hexagonal TiBaAs2 (P63/mmc), (0001) biaxial strain, ε = +2.4% by MS2 -> DOS within ~0.2 eV of EF 0.258 states/eV per atom
In2Au3As5 (R3m), on the lattice of In2Au3Sb5 by r2SCAN -> DOS within ~0.2 eV of EF 0.665 states/eV per atom
cubic ScY3O (Pm-3m) by HSE06 -> DOS within ~0.2 eV of EF 1.128 states/eV per atom
rhombohedral MnPt (R-3m) by r2SCAN (remark: not the ground state; doubtful) -> DOS within ~0.2 eV of EF 1.241 states/eV per atom, average vF 3.383 10⁵ m/s
tetragonal Ti2Si2TeSe (P4mm), same cell size and shape as Zr2Si2TeSe by LDA (remark: doubtful: a control may not isolate what it is meant to, or may not be quite as described) -> DOS within ~0.2 eV of EF 0.252 states/eV per atom
orthorhombic ordered W0.5Mo0.5 (Cmmm) by LDA -> DOS within ~0.2 eV of EF 0.557 states/eV per atom, average vF 7.822 10⁵ m/s
TaWCu2 (Pm) by PBEsol -> DOS within ~0.2 eV of EF 0.498 states/eV per atom, average vF 4.251 10⁵ m/s, shear modulus (VRH average) 49.67 GPa, Young's modulus (Voigt–Reuss–Hill average) 138.4 GPa, Drude ħω_p (rms average over x, y and z) 5.023 eV, product of resistivity and electron mean free path, averaged over directions 10.86 10⁻¹⁶ Ω m²
cubic GaBa3O (Pm-3m) by OFR2 -> DOS within ~0.2 eV of EF 0.955 states/eV per atom